Simulation summary

With DFT (PBEsol), we obtain for a neutral vacancy on the phosphorus sublattice in wurtzite AlP (supercell size: 36 atoms) an average outward movement of the atoms coordinating the defect site of -0.209 Å and a max. displacement of host atoms of 0.349 Å.

With PET-OMat-S (machine-learned potential), we obtain for RuCuAl4 [R-3m, #166] an elastic stiffness coefficient c44 of 27.73 GPa, a ν (Hill average) of 0.366, a longitudinal sound velocity vl (polycrystalline) of 5.673 km s⁻¹, a S-wave velocity of the polycrystalline material of 2.611 km s⁻¹ and a Debye temperature ΘD from the average sound velocity of 343.2 K.